1. GaIn3O16Ta4 (C2): MS2 effective mass of electrons 1.05 mₑ